First-principles data

Within DFT (r2SCAN), CuP2Ta6 in P-62m, no. 189 is found to have a volume of 16 Å³/atom.

Al4As3GaP2 in R3m, no. 160 was studied in GFN1-xTB (tight binding), where its volume equals 22 Å³/atom.